DFT results

We ran HSE06 on CuAl2-type iron hemiboride and found that its formation energy is -0.16 eV per atom. In experiments on it, the formation enthalpy is -17 kcal/mol, or -0.246 eV/atom (298 K). When fluorite-type strontium dichloride is calculated with RPA@r2SCAN (remark: doubtful: it includes the strain energy of another functional's geometry), the formation energy is -2.86 eV per atom. When SrCl2 (Fm-3m) is measured, the formation enthalpy is -2.86 eV/atom (298 K). When Co1 Mn4 Mo6 Pd1 (space group I4/mmm, tetragonal) is calculated with r²SCAN, the formation energy is 0.32 eV per atom. When Hg4 Mg1 Se4 Te2 Zn1 (space group Cm, monoclinic) is calculated with r²SCAN, the formation energy is -0.50 eV per atom. When Na2 Pb1 S3 Se1 Zn1 (space group Cm, monoclinic) is calculated with PET-OMAD-S (machine-learned potential), the formation energy is -0.62 eV per atom. We ran HSE06 on Cd1 Hg2 S1 Te2 (space group P3m1, trigonal) (remark: doubtful: it includes the strain energy of another functional's geometry) and found that its formation energy is -0.37 eV per atom. When Ag2 Ca1 Sn1 Te4 (space group I-42m, tetragonal) is calculated with r²SCAN, the formation energy is -0.53 eV per atom. When Au1 Ba1 Si1 (space group Pmma, orthorhombic) is calculated with r²SCAN, the formation energy is -0.64 eV per atom.